* SnSi3Ge4 (Cm): GGA-PBE a 26.77 Å, cell length b 4.071 Å, c-axis lattice parameter 7.047 Å, volumetric mass density 4.285 g/cm^3, average nearest-neighbor distance 2.453 Å
* PbF2 (Fm-3m), +2.4% biaxial strain in the (001) plane: vdW-DF calculated bandgap energy 4.32 eV [experiment: unstrained PbF2 (CaF2 type, Fm-3m): band gap = 5.0 eV (approximate)]
* RuNiAgAl (F-43m): SevenNet-0 (machine-learned potential) bulk elastic modulus 138 GPa
* Tl2SiBrI5 (I4mm), at the lattice parameters of Cs2SiBrI5: GGA-PBEsol (remark: without LO-TO splitting) highest Γ-point phonon frequency 329 cm^-1
* Hg2Zn6S7Se (P3m1), (11-20) plane strained biaxially by -1%: HSE06@PBE calculated bandgap energy 1.72 eV
* Cu2ZnSnS3Se (P1), +3.6% uniaxial strain along [010], other dimensions held: PBE0 calculated bandgap energy 1.76 eV
* LiAlNi4Se8 (F-43m): GGA-PBEsol atomic volume 18.5 Å3/atom
* Hf2ZrNb2N5 (I4mm): r2SCAN meta-GGA calculated bandgap energy 0.00 eV
* Ba2SrTi3O9 (Pm): DFT-LDA calculated smallest direct gap 2.719 eV
* La2FeScO6 (P4/mmm): HSEsol net magnetization 0.30 μ_B/atom
* BaTiTe3 (P6_3/mmc): GGA-PBEsol (remark: doubtful: it includes the strain energy of another functional's geometry) ΔEf -1.06 eV/atom
* Sc2BiAlO6 (R3), -1% axial strain in the [0001] direction: r2SCAN meta-GGA calculated bandgap energy 2.87 eV